Relaxed structures from a DFT study of Sn on Ga's site near the interface of amorphous Al2O3 on amorphous InGa3Zn2O8

They can include metastable forms and reference structures, such as a clean host or a free molecule. Learned potentials proposed many of the starting structures, and made any amorphous part.

A periodic cell (Al52Ga29In10O158SnZn20, charge +1), relaxed in r2SCAN:
270
Lattice="11 0 0 0 11 0 0 0 25.3497" pbc="T T T"
O 7.738 9.378 0.217
Ga 8.303 3.955 0.262
O 0.225 9.933 0.305
In 2.445 3.928 0.398
Zn 3.51 0.794 0.58
Zn 7.272 0.277 0.678
O 5.517 7.22 0.742
Ga 9.489 9.165 0.898
Ga 5.479 5.279 0.985
Ga 3.339 7.335 1.041
O 8.826 5.558 1.135
O 5.714 3.192 1.216
O 3.614 5.462 1.16
In 10.86 6.237 1.225
O 1.422 7.751 1.212
O 3.282 10.158 1.595
O 2.856 2.315 1.67
O 8.908 2.923 1.666
Zn 10.852 2.901 1.707
O 0.213 1.015 1.803
Zn 1.442 9.729 1.901
O 8.79 10.656 2.058
O 0.634 4.532 2.349
O 9.746 7.88 2.303
O 5.916 0.329 2.391
Ga 5.984 2.194 2.677
O 5.922 5.591 2.825
Zn 8.158 6.407 2.766
O 3.768 7.819 2.822
Ga 4.245 10.391 3.095
Ga 10.084 0.429 3.196
O 7.149 7.995 3.18
Zn 8.694 3.697 3.393
Ga 5.466 7.385 3.414
Ga 2.726 2.104 3.463
In 7.239 9.99 3.508
O 0.334 9.897 3.556
O 4.532 2.677 3.833
Zn 4.646 4.708 3.909
O 0.869 6.801 3.924
Ga 10.638 8.149 3.889
O 7.224 2.536 3.962
O 2.989 0.381 4.075
Ga 1.141 4.886 4.075
O 9.867 1.966 4.348
O 8.678 5.341 4.35
Zn 2.724 7.204 4.373
O 5.264 9.576 4.357
O 1.607 2.955 4.596
O 2.952 5.222 4.644
O 8.729 10.722 4.707
Zn 1.655 10.386 4.956
O 4.925 7.19 5.246
Ga 8.216 1.539 5.372
Ga 5.402 2.567 5.509
O 5.796 4.376 5.629
O 9.998 8.083 5.587
O 6.381 1.062 5.763
O 0.388 4.785 5.837
O 2.54 8.683 5.752
Zn 10.605 2.963 5.887
Ga 4.492 8.832 6.051
In 7.733 5.098 6.225
O 8.597 3.129 6.521
In 2.325 3.908 6.505
Zn 10.553 6.394 6.474
Zn 4.693 5.828 6.588
In 9.226 9.737 6.574
O 0.558 10.399 6.559
O 3.988 2.551 6.725
O 4.608 10.414 7.025
O 7.148 9.164 7.088
O 8.466 0.622 7.186
Ga 6.45 10.885 7.217
Ga 1.351 8.794 7.253
O 0.918 2.457 7.426
O 3.168 5.39 7.631
O 9.054 5.986 7.606
Zn 1.567 0.58 7.737
O 6.271 5.913 7.772
O 0.409 7.428 8.013
O 4.307 8.02 7.954
Ga 4.49 1.967 8.383
In 8.123 2.229 8.486
O 6.175 1.22 8.592
O 9.687 9.599 8.624
In 6.38 7.898 8.709
O 2.132 9.594 8.69
Ga 3.995 9.811 8.739
O 3.213 0.804 8.902
Zn 3.132 6.697 9.032
Ga 0.494 2.708 9.232
Ga 5.732 4.83 9.228
Zn 8.934 5.017 9.271
O 7.303 3.945 9.39
Sn 9.94 7.8 9.448
O 9.769 3.171 9.529
O 4.554 3.386 9.567
O 0.356 0.856 9.719
O 5.621 9.701 9.666
O 1.716 3.916 9.869
O 8.008 7.41 9.916
O 4.919 6.262 10.076
Ga 9.833 10.792 10.054
Zn 2.01 0.018 10.332
O 8.374 0.899 10.389
O 10.165 6.094 10.439
Zn 6.407 0.243 10.497
O 2.09 6.949 10.675
Ga 3.207 3.312 10.829
O 10.276 9.281 11.058
O 3.092 9.746 11.228
In 0.882 5.315 11.285
O 2.573 1.715 11.514
In 9.246 2.584 11.663
Zn 8.109 6.368 11.696
Ga 4.62 6.32 11.902
O 5.424 1.021 11.99
Ga 2.303 8.283 11.969
O 0.097 3.471 12.102
O 8.333 4.467 12.124
O 3.628 4.64 12.066
O 6.286 6.86 12.406
Zn 3.773 0.138 12.456
O 10.36 0.961 12.718
Ga 1.141 1.496 12.75
Ga 10.052 9.013 12.898
O 3.637 7.462 13.004
O 8.653 7.811 13
O 0.82 8.297 13.142
Ga 6.27 1.836 13.374
O 0.722 5.607 13.356
O 2.063 10.989 13.441
O 8.121 2.05 13.544
O 6.085 3.653 13.622
Ga 6.882 8.202 13.564
Zn 4.187 4.056 13.791
Al 7.908 4.103 13.797
O 6.643 9.996 13.75
Al 0.234 4.01 13.909
O 1.432 2.699 14.046
Al 0.802 7.006 14.376
Ga 9.504 0.882 14.548
O 9.801 9.986 14.451
O 9.584 3.966 14.597
O 7.577 5.593 14.784
Al 3.849 7.48 14.861
O 4.294 5.662 14.999
O 5.584 1.334 15.075
O 5.845 7.585 15.086
O 3.461 9.277 15.102
Al 2.089 10.431 15.101
O 2.21 6.774 15.327
Al 6.535 10.804 15.284
O 10.416 7.246 15.4
O 3.386 3.386 15.507
Al 5.961 5.758 15.614
Al 1.559 2.459 15.818
O 0.922 4.261 15.824
Al 8.838 6.471 15.758
O 8.119 0.346 15.886
O 10.601 1.862 15.863
Al 2.636 5.083 15.867
O 2.38 0.902 16.031
Al 10.035 8.976 15.992
O 0.779 9.624 16.031
O 8.333 8.199 16.078
Al 4.886 2.65 16.162
Al 9.854 3.505 16.381
O 5.908 4.089 16.458
O 5.819 9.784 16.505
Al 6.665 8.192 16.737
Al 4.154 9.346 16.751
O 9.069 5.137 16.937
O 8.177 2.829 16.964
O 4.161 7.623 17.019
O 6.78 6.347 17.172
Al 7.402 4.384 17.377
Al 8.062 1.163 17.465
O 2.697 5.26 17.615
O 4.432 1.913 17.653
O 1.667 2.545 17.748
O 3.01 10.175 17.677
Al 1.264 9.607 17.761
Al 2.802 1.002 17.912
Al 2.973 6.947 18.142
O 10.288 9.099 18.065
O 10.442 3.444 18.175
O 1.512 7.936 18.224
O 6.638 0.591 18.337
Al 1.304 4.311 18.345
O 9.47 0.779 18.461
Al 0.031 1.772 18.506
O 6.948 8.52 18.465
O 1.013 0.196 18.563
O 0.232 5.711 18.572
Al 9.572 5.045 18.939
Al 7.348 6.814 18.937
Al 10.863 7.418 18.931
O 7.606 4.762 19.092
O 9.1 6.853 19.055
Al 5.241 1.542 19.218
Al 9.54 10.212 19.327
Al 6.468 10.04 19.385
O 3.501 0.94 19.667
O 4.814 9.339 19.659
O 3.546 6.779 19.786
O 6.048 2.899 20.145
O 1.952 4.233 20.081
O 6.048 6.43 20.09
O 0.552 1.887 20.223
O 8.049 10.068 20.227
Al 1.062 0.14 20.46
Al 6.222 4.689 20.53
O 5.8 0.447 20.638
O 2.193 9.748 20.596
O 9.863 4.703 20.672
O 0.271 7.497 20.66
Al 4.985 7.818 20.651
O 10.528 10.29 20.749
Al 3.873 10.476 20.677
Al 3.009 5.484 20.834
Al 1.338 3.028 21.25
O 4.44 4.591 21.403
Al 6.643 1.807 21.505
Al 0.103 5.841 21.535
Al 1.797 8.155 21.536
O 6.328 8.573 21.622
O 1.86 6.237 21.939
O 3.653 8.189 21.893
Al 7.671 9.579 21.893
O 8.315 2.346 22.005
O 7.246 4.872 22.041
O 2.726 2.449 22.244
Al 8.94 4.215 22.151
O 1.043 0.412 22.253
O 0.432 3.955 22.415
O 3.966 10.952 22.499
Al 10.682 10.184 22.58
Al 4.176 3.372 22.663
O 9.155 9.069 22.723
O 9.834 6.047 22.763
O 7.159 0.103 22.869
O 5.671 2.44 22.865
Al 2.507 0.829 23.024
O 0.874 8.842 23.038
Al 6.604 5.757 23.444
Al 8.489 1.368 23.505
O 5.031 6.385 23.462
Al 9.27 7.479 23.543
Al 4.213 7.894 23.509
Al 5.426 10.8 23.527
O 9.992 0.487 23.889
O 9.255 3.803 23.974
O 7.602 7.105 24.042
Al 0.019 3.988 24.09
O 5.382 9.14 24.138
O 4.041 3.437 24.431
O 2.065 0.594 24.677
O 2.884 8.002 24.662
Al 5.739 2.625 24.78
O 6.617 4.58 24.844
Al 1.065 8.414 24.791
O 7.541 1.922 24.913
O 5.218 0.835 24.966
O 0.891 5.202 25.009
O 10.27 7.751 24.984
Al 6.566 8.174 25.046
O 0.494 2.628 25.117
Al 0.358 0.781 25.259

A periodic cell (Al52Ga29In10O158SnZn20, charge +1), relaxed in HSE06:
270
Lattice="11 0 0 0 11 0 0 0 25.3497" pbc="T T T"
Ga 8.352 3.999 0.245
O 7.784 9.386 0.229
O 0.197 9.936 0.253
In 2.473 3.97 0.39
Zn 3.474 0.894 0.548
Zn 7.315 0.27 0.718
Ga 5.501 5.249 0.939
O 5.747 7.217 0.911
Ga 9.511 9.132 0.909
Ga 3.209 7.362 1.03
O 3.647 5.54 1.07
O 5.683 3.165 1.195
O 8.855 5.544 1.225
In 10.865 6.226 1.228
O 1.372 7.779 1.186
O 3.295 10.224 1.508
O 8.979 2.907 1.571
O 0.275 0.996 1.707
O 2.869 2.398 1.71
Zn 10.925 2.903 1.671
Zn 1.448 9.889 1.83
O 8.836 10.609 2.146
O 5.995 0.328 2.345
O 9.79 7.87 2.322
O 0.653 4.542 2.378
Ga 5.954 2.181 2.667
O 3.823 7.927 2.71
O 5.934 5.485 2.78
Zn 8.275 6.451 2.92
Ga 5.536 7.312 3.018
Ga 4.3 10.418 2.974
Ga 10.185 0.449 3.123
Zn 8.71 3.746 3.25
O 7.18 8.004 3.269
Ga 2.777 2.127 3.505
O 0.384 9.942 3.522
In 7.343 9.978 3.614
O 7.271 2.531 3.848
O 4.591 2.613 3.937
O 0.986 6.854 3.87
Ga 10.748 8.185 3.874
O 3.015 0.37 3.975
Zn 4.736 4.676 3.98
Ga 1.199 4.946 4.087
O 9.964 1.989 4.179
Zn 2.849 7.2 4.329
O 5.34 9.808 4.331
O 8.629 5.23 4.405
O 3.006 5.194 4.573
O 1.661 2.921 4.679
Zn 1.733 10.387 4.944
O 8.745 10.816 4.887
O 4.884 7.221 5.05
Ga 8.265 1.627 5.128
O 9.957 8.078 5.486
Ga 5.35 2.537 5.688
O 5.768 4.342 5.709
O 2.656 8.76 5.666
Ga 4.55 8.897 5.747
Zn 10.65 3.03 5.78
O 0.421 4.831 5.798
O 6.557 1.178 5.944
In 7.698 4.928 6.325
O 8.742 2.882 6.455
Zn 4.672 5.943 6.516
Zn 10.56 6.458 6.483
O 0.641 10.267 6.509
In 2.342 3.82 6.551
In 9.446 9.688 6.668
O 3.978 2.382 6.893
O 7.393 9.358 6.947
O 4.762 10.022 7.141
Ga 6.378 10.833 7.206
Ga 1.718 8.844 7.421
O 0.817 2.584 7.525
O 3.181 5.362 7.527
O 8.952 6.068 7.458
O 6.111 6.486 7.663
Zn 0.455 0.671 7.776
O 0.672 7.359 7.875
O 9.416 0.481 7.981
O 7.069 4.023 8.41
O 3.244 8.321 8.377
In 8.162 2.231 8.469
O 6.303 1.09 8.611
Ga 4.547 1.867 8.599
In 7.292 7.995 8.6
O 9.264 8.947 8.826
Zn 2.907 6.512 9.044
O 0.939 9.738 9.008
O 3.585 0.392 9.11
Ga 4.272 9.65 9.056
Ga 5.973 5.335 9.171
Zn 8.921 5.251 9.208
Ga 0.377 2.921 9.337
O 9.612 3.397 9.567
O 4.549 3.27 9.715
Sn 10.923 8.057 9.658
O 6.018 9.457 9.657
Ga 9.736 10.792 9.807
O 0.267 1.122 9.877
O 1.637 4.117 9.948
O 7.404 6.348 9.944
O 4.543 6.098 10.095
Zn 1.954 0.066 10.152
O 10.095 6.385 10.408
Zn 6.523 0.144 10.55
O 8.37 0.939 10.481
O 1.633 7.198 10.671
Ga 3.161 3.4 10.852
O 10.322 9.524 11.121
O 3.104 9.716 11.113
In 0.622 5.372 11.363
O 2.511 1.752 11.488
In 9.226 2.502 11.737
Zn 8.007 6.273 11.808
Ga 4.544 6.283 11.913
O 5.463 0.935 11.985
Ga 2.244 8.393 12.038
O 0.02 3.494 12.126
O 8.273 4.361 12.175
O 3.51 4.661 12.17
Zn 3.726 0.188 12.295
O 6.171 6.837 12.485
Ga 1.138 1.465 12.758
O 10.353 1.014 12.882
O 8.566 7.867 12.915
Ga 9.974 9.085 12.893
O 3.53 7.45 12.985
O 0.741 8.328 13.187
Ga 6.234 1.771 13.395
O 0.598 5.614 13.41
O 2.078 10.942 13.4
O 8.07 2.008 13.619
Ga 6.818 8.208 13.572
O 6.038 3.586 13.673
Zn 4.159 4.025 13.819
O 6.615 9.992 13.802
Al 0.19 3.982 13.943
Al 7.868 4.012 13.852
O 1.396 2.68 14.06
Al 0.741 7.023 14.405
O 9.733 9.977 14.489
Ga 9.486 0.884 14.621
O 9.551 3.905 14.645
O 7.556 5.549 14.807
Al 3.799 7.448 14.854
O 4.259 5.649 15.018
O 5.552 1.306 15.109
O 5.809 7.566 15.108
O 3.423 9.239 15.101
Al 2.069 10.411 15.076
O 2.165 6.745 15.323
Al 6.515 10.794 15.332
O 10.36 7.233 15.437
O 3.354 3.368 15.536
Al 5.931 5.739 15.617
Al 1.535 2.442 15.831
O 0.894 4.239 15.843
Al 8.784 6.456 15.803
O 8.093 0.337 15.94
Al 2.603 5.064 15.877
O 2.349 0.876 16.02
O 10.589 1.843 15.953
Al 9.99 8.962 16
O 0.753 9.605 16.012
O 8.286 8.184 16.093
Al 4.863 2.636 16.172
Al 9.841 3.491 16.42
O 5.882 4.075 16.481
O 5.782 9.766 16.534
Al 6.621 8.171 16.746
Al 4.119 9.317 16.74
O 8.16 2.826 17.01
O 9.053 5.122 16.97
O 4.13 7.603 17.029
O 6.771 6.325 17.176
Al 7.377 4.379 17.392
Al 8.046 1.163 17.5
O 2.663 5.251 17.622
O 4.409 1.893 17.661
Al 1.239 9.592 17.735
O 2.987 10.155 17.671
O 1.657 2.523 17.754
Al 2.784 0.979 17.902
Al 2.939 6.934 18.143
O 10.261 9.09 18.058
O 10.441 3.44 18.203
O 1.482 7.928 18.219
O 6.617 0.587 18.355
Al 1.282 4.292 18.351
O 9.452 0.775 18.489
Al 0.023 1.754 18.489
O 6.916 8.495 18.473
O 0.996 0.171 18.555
O 0.219 5.698 18.604
Al 9.556 5.037 18.947
Al 7.332 6.797 18.942
Al 10.844 7.409 18.933
O 7.578 4.761 19.109
O 9.084 6.842 19.059
Al 5.213 1.532 19.224
Al 9.529 10.201 19.325
Al 6.455 10.032 19.373
O 3.479 0.917 19.667
O 4.812 9.332 19.679
O 3.529 6.775 19.781
O 1.963 4.217 20.077
O 6.034 6.425 20.102
O 0.564 1.867 20.209
O 6.005 2.904 20.154
O 8.032 10.038 20.222
Al 1.066 0.119 20.442
Al 6.208 4.69 20.539
O 5.784 0.45 20.642
O 2.198 9.723 20.609
O 9.836 4.689 20.68
O 0.258 7.489 20.657
Al 4.975 7.81 20.652
O 10.525 10.279 20.735
Al 3.868 10.467 20.677
Al 2.997 5.482 20.829
Al 1.349 3.007 21.235
O 4.432 4.626 21.448
Al 6.616 1.812 21.5
Al 0.096 5.824 21.513
Al 1.79 8.131 21.531
O 6.305 8.549 21.659
O 1.844 6.229 21.925
O 3.655 8.128 21.911
Al 7.652 9.559 21.888
O 8.285 2.343 22.01
O 7.23 4.881 22.053
O 1.046 0.396 22.233
O 2.74 2.431 22.232
Al 8.918 4.21 22.151
O 0.456 3.956 22.392
O 3.968 10.912 22.497
Al 10.676 10.175 22.554
Al 4.172 3.37 22.668
O 9.149 9.067 22.705
O 9.849 6.045 22.756
O 7.143 0.077 22.862
O 5.666 2.447 22.865
Al 2.514 0.808 22.996
O 0.855 8.828 23.022
Al 8.455 1.332 23.485
Al 6.62 5.765 23.464
Al 9.293 7.483 23.52
Al 4.228 7.909 23.531
Al 5.421 10.779 23.538
O 5.066 6.416 23.649
O 9.985 0.493 23.84
O 9.269 3.827 23.958
O 7.636 7.105 24.036
Al 0.037 4.002 24.06
O 5.399 9.131 24.192
O 4.045 3.45 24.43
O 2.054 0.598 24.642
O 2.874 8.035 24.657
Al 5.749 2.59 24.771
Al 1.036 8.428 24.773
O 5.171 0.845 24.932
O 7.53 1.872 24.899
O 6.659 4.572 24.852
O 0.899 5.195 25.02
O 10.266 7.734 24.979
O 0.514 2.638 25.07
Al 6.619 8.165 25.063
Al 0.346 0.796 25.174

A periodic cell (Al52Ga29In10O158SnZn20, net moment 1 μB), relaxed in HSE06:
270
Lattice="11 0 0 0 11 0 0 0 25.3497" pbc="T T T"
Ga 8.357 4.053 0.244
O 7.792 9.383 0.219
O 0.22 9.935 0.251
In 2.469 3.972 0.405
Zn 3.475 0.873 0.555
Zn 7.349 0.274 0.727
O 5.589 7.237 0.771
Ga 9.528 9.137 0.897
Ga 5.486 5.275 0.95
Ga 3.357 7.399 0.998
O 3.636 5.533 1.093
O 5.694 3.175 1.202
O 8.887 5.59 1.193
O 1.453 7.783 1.168
In 10.925 6.247 1.253
O 3.307 10.184 1.477
O 8.963 2.944 1.56
O 0.27 1.009 1.703
O 2.886 2.382 1.698
Zn 10.904 2.907 1.667
Zn 1.469 9.802 1.835
O 8.851 10.617 2.127
O 5.995 0.302 2.33
O 9.806 7.884 2.308
O 0.693 4.525 2.353
Ga 5.951 2.153 2.656
O 3.854 7.956 2.75
O 5.925 5.539 2.781
Zn 8.275 6.455 2.885
Ga 4.299 10.348 2.96
Ga 10.2 0.443 3.124
Ga 5.519 7.319 3.249
O 7.173 8.021 3.167
Zn 8.702 3.737 3.266
Ga 2.784 2.095 3.49
O 0.394 9.93 3.515
In 7.349 9.985 3.602
O 7.273 2.505 3.833
O 0.951 6.833 3.82
O 3.022 0.335 3.949
O 4.593 2.596 3.928
Zn 4.727 4.64 3.943
Ga 10.73 8.182 3.883
Ga 1.222 4.921 4.075
O 9.968 1.996 4.167
Zn 2.798 7.218 4.308
O 5.347 9.779 4.338
O 8.603 5.245 4.387
O 3.022 5.242 4.539
O 1.693 2.932 4.662
Zn 1.736 10.382 4.946
O 8.765 10.806 4.875
Ga 8.269 1.615 5.126
O 4.938 7.232 5.108
O 9.952 8.061 5.495
Ga 5.349 2.527 5.688
O 5.759 4.336 5.683
O 2.658 8.735 5.656
Zn 10.642 3.029 5.783
O 0.429 4.823 5.784
Ga 4.54 8.912 5.779
O 6.558 1.167 5.94
In 7.69 4.926 6.325
O 8.737 2.884 6.443
Zn 4.665 5.9 6.52
Zn 10.563 6.441 6.49
O 0.649 10.249 6.509
In 2.333 3.796 6.57
In 9.43 9.675 6.675
O 3.98 2.376 6.899
O 7.371 9.343 6.944
O 4.742 10.055 7.155
Ga 6.379 10.832 7.214
Ga 1.705 8.839 7.428
O 0.803 2.573 7.526
O 3.161 5.358 7.524
O 8.953 6.058 7.461
O 6.098 6.463 7.671
Zn 0.44 0.658 7.774
O 0.673 7.344 7.888
O 9.411 0.472 7.99
O 7.056 4.011 8.397
O 3.24 8.327 8.373
In 8.16 2.229 8.465
O 6.298 1.084 8.623
Ga 4.55 1.87 8.608
In 7.268 7.982 8.61
O 9.245 8.937 8.838
Zn 2.893 6.516 9.039
O 0.923 9.734 9.015
O 3.581 0.405 9.141
Ga 4.259 9.659 9.071
Zn 8.911 5.245 9.209
Ga 5.953 5.31 9.178
Ga 0.369 2.913 9.339
O 9.605 3.397 9.581
O 4.556 3.287 9.717
Sn 10.906 8.05 9.666
O 6.001 9.446 9.674
Ga 9.722 10.787 9.819
O 0.255 1.122 9.905
O 1.632 4.113 9.952
O 7.387 6.324 9.953
O 4.528 6.107 10.096
Zn 1.936 0.065 10.151
O 10.075 6.38 10.432
O 8.361 0.93 10.503
Zn 6.519 0.138 10.554
O 1.625 7.194 10.681
Ga 3.161 3.408 10.852
O 10.314 9.52 11.136
O 3.09 9.718 11.12
In 0.615 5.366 11.364
O 2.515 1.765 11.506
In 9.22 2.499 11.733
Zn 8.011 6.268 11.806
Ga 4.539 6.293 11.91
O 5.46 0.934 11.997
Ga 2.233 8.391 12.04
O 0.016 3.49 12.139
O 8.271 4.358 12.192
O 3.511 4.667 12.176
Zn 3.715 0.198 12.287
O 6.168 6.834 12.494
Ga 1.132 1.474 12.759
O 10.349 1.02 12.902
O 8.566 7.855 12.937
Ga 9.969 9.081 12.902
O 3.527 7.456 12.993
O 0.74 8.33 13.203
Ga 6.233 1.768 13.403
O 0.598 5.612 13.419
O 2.072 10.95 13.408
O 8.067 2.01 13.641
Ga 6.816 8.204 13.575
O 6.035 3.583 13.694
Zn 4.157 4.025 13.819
O 6.62 9.988 13.814
Al 0.185 3.981 13.944
Al 7.867 4.005 13.864
O 1.39 2.683 14.073
Al 0.741 7.021 14.412
O 9.729 9.975 14.499
Ga 9.485 0.885 14.63
O 9.552 3.908 14.658
O 7.555 5.544 14.82
Al 3.798 7.451 14.857
O 4.257 5.65 15.025
O 5.554 1.302 15.122
O 5.81 7.564 15.116
O 3.423 9.242 15.112
Al 2.069 10.415 15.08
O 2.165 6.747 15.333
Al 6.517 10.792 15.341
O 10.363 7.232 15.448
O 3.356 3.368 15.542
Al 5.929 5.738 15.624
Al 1.535 2.445 15.839
Al 8.786 6.455 15.805
O 0.896 4.241 15.863
Al 2.605 5.064 15.88
O 8.095 0.335 15.952
O 2.349 0.879 16.027
O 10.59 1.844 15.973
Al 9.99 8.962 16.005
O 0.752 9.609 16.019
O 8.288 8.181 16.106
Al 4.864 2.636 16.176
Al 9.841 3.493 16.428
O 5.878 4.077 16.492
O 5.784 9.763 16.541
Al 6.621 8.169 16.755
Al 4.12 9.319 16.75
O 8.158 2.828 17.016
O 9.051 5.124 16.977
O 4.131 7.605 17.035
O 6.767 6.324 17.185
Al 7.376 4.381 17.396
Al 8.042 1.165 17.509
O 2.667 5.252 17.625
O 4.41 1.894 17.667
Al 1.239 9.597 17.741
O 2.984 10.159 17.674
O 1.659 2.526 17.761
Al 2.785 0.982 17.907
Al 2.937 6.935 18.142
O 10.263 9.094 18.064
O 10.441 3.445 18.208
O 1.482 7.931 18.22
Al 1.278 4.298 18.344
O 6.617 0.581 18.359
O 9.454 0.783 18.492
Al 0.023 1.76 18.486
O 6.916 8.491 18.484
O 0.991 0.177 18.556
O 0.216 5.705 18.592
Al 9.557 5.041 18.949
Al 7.333 6.795 18.949
Al 10.843 7.412 18.934
O 7.584 4.761 19.113
O 9.084 6.845 19.065
Al 5.217 1.524 19.228
Al 9.537 10.21 19.327
Al 6.454 10.024 19.393
O 3.479 0.915 19.671
O 4.797 9.335 19.652
O 3.53 6.774 19.777
O 1.95 4.227 20.075
O 6.029 6.416 20.097
O 0.56 1.876 20.209
O 6.024 2.892 20.15
O 8.044 10.056 20.218
Al 1.062 0.13 20.443
Al 6.205 4.68 20.54
O 5.785 0.441 20.643
Al 4.975 7.812 20.628
O 2.182 9.728 20.591
O 9.844 4.694 20.679
O 0.262 7.488 20.656
O 10.525 10.286 20.742
Al 3.856 10.453 20.674
Al 3 5.479 20.824
Al 1.345 3.016 21.236
O 4.429 4.598 21.413
Al 6.628 1.802 21.504
Al 0.102 5.828 21.521
Al 1.791 8.141 21.524
O 6.322 8.571 21.594
O 1.857 6.239 21.923
O 3.658 8.177 21.876
Al 7.665 9.571 21.882
O 8.297 2.347 22.008
O 7.237 4.876 22.046
Al 8.924 4.212 22.149
O 1.05 0.405 22.231
O 2.736 2.445 22.234
O 0.456 3.969 22.393
O 3.962 10.928 22.484
Al 10.683 10.181 22.563
Al 4.176 3.375 22.669
O 9.152 9.069 22.709
O 7.15 0.095 22.843
O 9.846 6.054 22.753
O 5.669 2.447 22.86
Al 2.515 0.822 22.995
O 0.868 8.835 23.016
Al 6.62 5.772 23.449
Al 8.466 1.345 23.489
O 5.055 6.405 23.491
Al 9.297 7.487 23.534
Al 4.246 7.916 23.486
Al 5.421 10.808 23.52
O 9.989 0.493 23.844
O 9.268 3.832 23.955
O 7.629 7.115 24.032
Al 0.038 4.006 24.067
O 5.424 9.146 24.127
O 4.051 3.465 24.428
O 2.059 0.605 24.637
O 2.908 8.038 24.621
Al 5.746 2.596 24.779
Al 1.075 8.423 24.766
O 5.159 0.855 24.919
O 7.524 1.866 24.895
O 6.654 4.602 24.856
O 0.903 5.202 25.013
O 10.295 7.739 24.974
Al 6.609 8.189 25.048
O 0.514 2.639 25.065
Al 0.358 0.795 25.189
